First-principles data

PBE0-D3(BJ) on r²SCAN+rVV10 geometries run on densified non-crystalline SiO₂, reaction Si-O + HCl → Si-Cl + H-O of one molecule with one Si-O bond, mean over 3 typical bonds (remark: barely checked against measurements; the glass is a bond-switching model; probably about 0.2 eV too low, to judge by coupled cluster on molecules; at some sites the attacked bond doesn't fully break) finished: ΔE‡ (relative to the separated gas molecule and glass) = 2.40 eV, ETS − E(lowest state of the molecule beside the bond) = 1.20 eV